rhombohedral TlSrTeI in R3m, rhombohedral | r²SCAN+rVV10 | mean Bader charge (Tl): 0.48 e | mean Bader charge (Sr): 1.49 e | mean Bader charge (Te): -1.19 e | mean Bader charge (I): -0.78 e
rhombohedral copper platinum bromide Cu2PtBr6 in R-3, rhombohedral | r²SCAN+SOC | r2SCAN gap with the coupling: 0.80 eV
monoclinic Bi2TeSeI2 in Pm, monoclinic | r²SCAN+rVV10 | band centre from the valence band top (filled shells, Te 5p): -1.60 eV | electrons per atom (filled shells, Se 4p): 4.5 | band centre from the valence band top (filled shells, Se 4p): -1.95 eV | electrons per atom (filled shells, I 5p): 5.3 | band centre from the valence band top (filled shells, I 5p): -1.90 eV
trigonal cesium strontium plutonium chloride CsSrPuCl6 in P-31c, trigonal | r²SCAN+U | nearest neighbours (Pu–Cl): 2.74 Å | nearest neighbours (Sr–Cl): 2.90 Å | nearest neighbours (Cs–Cl): 3.52 Å
orthorhombic intermetallic Pt2Al in Pnma, orthorhombic | DFT-r2SCAN | mean Bader basin volume (Pt): 19.6 Å³ | mean Bader basin volume (Al): 4.6 Å³
monoclinic calcium zinc phosphide Ca2ZnP2 in P2_1/c, monoclinic | DFT-r2SCAN | electrons per atom (filled shells, Zn 3d): 10 | band centre from the valence band top (filled shells, Zn 3d): -7.21 eV | electrons per atom (filled shells, P 3p): 4.9 | band centre from the valence band top (filled shells, P 3p): -1.99 eV
monoclinic K2Mg2Se2S in C2/m, monoclinic | r²SCAN+rVV10 shifted to the HSE06 gap | refractive index at 589 nm (at 51° from c): 2.02 | refractive index at 589 nm (at 18° from a): 2.03 | refractive index at 589 nm (along b): 2.04
trigonal BaBiIO6 in P312, trigonal | DFT-r2SCAN | mean Bader basin volume (Ba): 27.0 Å³ | mean Bader basin volume (Bi): 19.7 Å³ | mean Bader basin volume (I): 8.6 Å³ | mean Bader basin volume (O): 16.8 Å³
Zr4CN3 in R-3m | DFT-r2SCAN | energy of formation: -1.73 eV per atom
tetragonal vanadium iron phosphide V5Fe4P4 in I4/m, tetragonal | DFT-r2SCAN | mean spins with what they induce (Fe): 2.42 μB
Na2TeI6 in R-3 | r²SCAN+rVV10 shifted to the HSE06 gap | refractive index at 589 nm (across c): 3.02 | refractive index at 589 nm (along c): 3.10
tetragonal lanthanum yttrium indium nitride LaY2InN in P4/mmm, tetragonal | DFT-r2SCAN | volume: 24.0 Å³ per atom